DFT results

Crystal  Space group  Case  Theory  Remark  Electron band mass [m_0]
AlGa₂InO₆  #8  -  PBEsol  -  0.26
Sc2AlGaO6  R3  -  PBE  -  0.76
BiSbSnTe₄  #160  -  optB88-vdW  doubtful: the gap is so narrow that the bands may be inverted  0.11
Ga2SeS  P3m1  sheet, 4 layers  r²SCAN+D3(BJ)  -  0.43
NbMoReS6  Cm  sheet, 1 layer  PBE  doubtful  0.77
Cs₂HgSTe  #26  -  PBEsol  -  0.46
Sn3GeO4  I4mm  sheet, 2 layers  TPSS  -  0.39
brucite-type H₂NiO₂  -  two-dimensional crystal, 2 layers  rev-vdW-DF2  -  0.76
LaO₆Sc₂Y  #146  -  RPBE  -  1.64
Cd₂HfO₆Si  #8  -  revPBE  -  0.30
BiSb₃Se₂Te₄  #6  two-dimensional crystal, 2 layers  PBEsol+D3  -  0.08
Ba₂MoO₈W  #82  -  PBE  doubtful  2.27